Simulation summary

| Formula | Space group | System | Functional | Remark | Result |
|---|---|---|---|---|---|
| Si | P63/mmc, No. 194 | hexagonal-diamond structure, in shear on (0001) along [2-1-10], other stresses relaxed | DFT (r2SCAN) | - | relative volume change at 1.4% shear strain 0.0 %; relative volume change at 3.5% shear strain 0.0 %; relative volume change at 7% shear strain -0.1 %; relative volume change at 10.5% shear strain -0.3 %; relative volume change at 14% shear strain -0.6 %; relative volume change at 17.5% shear strain -0.9 % |
| CdSe | F-43m, No. 216 | in tension along [111], other stresses relaxed | DFT (r2SCAN) | - | dilatation at 1% applied strain in tension 0.4 %; dilatation at 2.5% applied strain in tension 0.9 %; dilatation at 5% applied strain in tension 1.9 %; dilatation at 7.5% applied strain in tension 3.0 %; dilatation at 10% applied strain in tension 4.1 %; dilatation at 12.5% applied strain in tension 5.5 % |
| Al3Ta | I4/mmm, No. 139 | D022 structure, in shear on (110) along [1-11], other stresses relaxed | DFT (r2SCAN) | - | relative volume change at 1.4% shear strain 0.0 %; relative volume change at 3.5% shear strain 0.1 %; relative volume change at 7% shear strain 0.3 %; relative volume change at 10.5% shear strain 0.7 %; relative volume change at 14% shear strain 1.2 %; relative volume change at 17.5% shear strain 1.9 % |
| ZrN | Fm-3m, No. 225 | under a constant hydrostatic pressure of 4 GPa, in tension along [100], other stresses relaxed, stress and strain counted from the hydrostatic state | DFT (r2SCAN) | past the first instability in r2SCAN | dilatation at 10% applied strain in tension 6.9 %; dilatation at 12.5% applied strain in tension 8.6 %; dilatation at 15% applied strain in tension 10.3 %; dilatation at 17.5% applied strain in tension 11.9 % |
| Ti5Si3 | P63/mcm, No. 193 | Mn5Si3-type structure, in tension along [0001], other stresses relaxed | DFT (r2SCAN) | run without spin, though a magnetic state lies lower at the highest stress; past the first instability in r2SCAN | dilatation at 25% applied strain in tension 16.7 %; dilatation at 27.5% applied strain in tension 17.5 % |
| NiGe | Pnma, No. 62 | MnP-type structure, axes b < a < c, in tension along [001], other stresses relaxed | DFT (r2SCAN) | - | dilatation at 8.1% applied strain in tension 3.0 %; dilatation at 8.5% applied strain in tension 3.1 %; dilatation at 8.8% applied strain in tension 3.2 %; dilatation at 9.1% applied strain in tension 3.3 %; dilatation at 9.4% applied strain in tension 3.7 %; dilatation at 10% applied strain in tension 3.9 % |
| In2O3 | Ia-3, No. 206 | bixbyite-type structure, in tension along [111], other stresses relaxed | DFT (r2SCAN) | - | dilatation at 1% applied strain in tension 0.4 %; dilatation at 2.5% applied strain in tension 0.9 %; dilatation at 5% applied strain in tension 1.8 %; dilatation at 7.5% applied strain in tension 2.9 %; dilatation at 10% applied strain in tension 4.1 %; dilatation at 12.5% applied strain in tension 5.3 % |
| Ru | P63/mmc, No. 194 | ordered substitutional alloy with Mo occupying 1/16 of the Ru sites, neutral Ru15Mo cell of symmetry P-6m2, in tension along [0001], other stresses relaxed | DFT (r2SCAN) | - | dilatation at 11% applied strain in tension 6.9 %; dilatation at 11.4% applied strain in tension 7.0 %; dilatation at 11.8% applied strain in tension 7.2 %; dilatation at 12.5% applied strain in tension 7.5 % |
| SrF2 | Fm-3m, No. 225 | fluorite-type structure, in shear on (001) along [100], other stresses relaxed | DFT (r2SCAN) | - | relative volume change at 21% shear strain 1.2 %; relative volume change at 24.5% shear strain 1.6 % |
| RuSi | Pm-3m, No. 221 | in shear on (112) along [11-1], other stresses relaxed | DFT (r2SCAN) | - | relative volume change at 1.4% shear strain 0.0 %; relative volume change at 3.5% shear strain 0.1 %; relative volume change at 7% shear strain 0.5 %; relative volume change at 10.5% shear strain 1.0 % |
| CeO2 | Fm-3m, No. 225 | fluorite-type structure, in shear on (001) along [100], other stresses relaxed | DFT (r2SCAN) | - | relative volume change at 21% shear strain 3.2 %; relative volume change at 24.5% shear strain 4.3 % |
| WC | P-6m2 | WC-type structure, in biaxial tension in (10-10), equal strains in the plane, free along its normal | DFT (r2SCAN) | - | volume strain εV at 0.8% in-plane biaxial strain 1.2 %; volume strain εV at 2% in-plane biaxial strain 2.9 %; volume strain εV at 4% in-plane biaxial strain 6.0 %; volume strain εV at 6% in-plane biaxial strain 9.1 %; volume strain εV at 8% in-plane biaxial strain 12.3 %; volume strain εV at 10% in-plane biaxial strain 15.6 % |
| Al2MgO4 | Fd-3m, No. 227 | spinel structure, in tension along [110], other stresses relaxed | DFT (r2SCAN) | past the first instability in r2SCAN | dilatation at 17.5% applied strain in tension 2.8 %; dilatation at 20% applied strain in tension 3.3 %; dilatation at 22.5% applied strain in tension 4.0 %; dilatation at 25% applied strain in tension 5.0 %; dilatation at 27.5% applied strain in tension 6.2 %; dilatation at 30% applied strain in tension 7.4 % |
| InN | P63mc, No. 186 | wurtzite structure, in tension along [0001], other stresses relaxed | DFT (r2SCAN) | - | dilatation at 20% applied strain in tension 15.7 % |
| BP | F-43m, No. 216 | in tension along [100], other stresses relaxed | DFT (r2SCAN) | - | dilatation at 1% applied strain in tension 0.7 %; dilatation at 2.5% applied strain in tension 1.7 %; dilatation at 5% applied strain in tension 3.6 %; dilatation at 7.5% applied strain in tension 5.6 %; dilatation at 10% applied strain in tension 7.7 %; dilatation at 12.5% applied strain in tension 9.9 % |
| Mo | Im-3m, No. 229 | ordered substitutional alloy with Ga occupying 1/16 of the Mo sites, neutral Mo15Ga cell of symmetry Pm-3m, in tension along [100], other stresses relaxed | DFT (r2SCAN) | - | dilatation at 1% applied strain in tension 0.4 %; dilatation at 2.5% applied strain in tension 1.1 %; dilatation at 5% applied strain in tension 2.2 %; dilatation at 7.5% applied strain in tension 3.2 %; dilatation at 10% applied strain in tension 4.0 %; dilatation at 12.5% applied strain in tension 4.5 % |
| Al3Ir | P63/mmc, No. 194 | Na3As-type structure, in shear on (0001) along [-12-10], other stresses relaxed | DFT (r2SCAN) | past the first instability in r2SCAN | relative volume change at 21% shear strain 2.1 %; relative volume change at 24.5% shear strain 3.0 %; relative volume change at 28% shear strain 3.8 %; relative volume change at 31.5% shear strain 4.6 %; relative volume change at 35% shear strain 5.4 % |
| ZnO | P63mc, No. 186 | wurtzite structure, in biaxial tension in (11-20), equal strains in the plane, free along its normal | DFT (r2SCAN) | - | volume strain εV at 0.8% in-plane biaxial strain 0.7 %; volume strain εV at 2% in-plane biaxial strain 1.8 %; volume strain εV at 4% in-plane biaxial strain 3.8 %; volume strain εV at 6% in-plane biaxial strain 6.1 %; volume strain εV at 8% in-plane biaxial strain 8.7 %; volume strain εV at 10% in-plane biaxial strain 11.7 % |
| InAs | F-43m, No. 216 | in shear on (111) along [11-2], other stresses relaxed | DFT (r2SCAN) | - | relative volume change at 21% shear strain -1.4 %; relative volume change at 24.5% shear strain -1.9 %; relative volume change at 28% shear strain -2.5 %; relative volume change at 31.5% shear strain -3.2 %; relative volume change at 35% shear strain -4.0 %; relative volume change at 38.5% shear strain -5.0 % |
| GaAs | F-43m, No. 216 | ordered substitutional alloy with Te occupying 1/8 of the As sites, neutral Ga8As7Te cell of symmetry F-43m, in tension along [111], other stresses relaxed | DFT (r2SCAN) | - | dilatation at 1% applied strain in tension 0.3 %; dilatation at 2.5% applied strain in tension 1.1 %; dilatation at 5% applied strain in tension 2.5 %; dilatation at 7.5% applied strain in tension 4.2 %; dilatation at 10% applied strain in tension 6.0 %; dilatation at 12.5% applied strain in tension 7.8 % |
| Pt | Fm-3m, No. 225 | in tension along [111], other stresses relaxed | DFT (r2SCAN) | a lower, probably false magnetic state was set aside; past the first instability in r2SCAN | dilatation at 20% applied strain in tension 10.2 %; dilatation at 22.5% applied strain in tension 11.9 %; dilatation at 25% applied strain in tension 13.7 %; dilatation at 27.5% applied strain in tension 15.5 %; dilatation at 30% applied strain in tension 17.3 % |
| SnS2 | P-3m1, No. 164 | 1T polytype, in shear on (0001) along [-1100], other stresses relaxed | r²SCAN+rVV10 | the indices depend on the axes' setting, which may be turned 180° about c from the usual one | relative volume change at 1.4% shear strain 0.0 %; relative volume change at 3.5% shear strain 0.3 %; relative volume change at 7% shear strain 1.2 %; relative volume change at 8.8% shear strain 1.8 %; relative volume change at 10.5% shear strain 2.6 %; relative volume change at 12.2% shear strain 3.5 % |
| InP | F-43m | ordered alloy with Cd on 1 of 8 In sites, neutral In7CdP8 cell of symmetry F-43m, in shear on (111) along [11-2], other stresses relaxed | DFT (r2SCAN) | - | relative volume change at 21% shear strain -1.5 %; relative volume change at 24.5% shear strain -2.1 %; relative volume change at 28% shear strain -2.8 %; relative volume change at 31.5% shear strain -3.5 %; relative volume change at 35% shear strain -4.3 %; relative volume change at 38.5% shear strain -5.2 % |
| AlTi | P4/mmm, No. 123 | L10 structure, in compression along [100], other stresses relaxed | DFT (r2SCAN) | run without spin, though a magnetic state lies lower at the highest stress | ΔV/V0 at a compressive strain of 0.8% -0.3 %; ΔV/V0 at a compressive strain of 2% -0.6 %; ΔV/V0 at a compressive strain of 4% -1.1 %; ΔV/V0 at a compressive strain of 6% -1.6 %; ΔV/V0 at a compressive strain of 8% -2.1 %; ΔV/V0 at a compressive strain of 10% -2.4 % |